DFT results

With PBE+U, we obtain for Sr2YCo3O8 (I4/mcm) a calculated band gap on the k-point mesh, which may exceed the true gap (0 if below 0.1 eV) of 0.95 eV.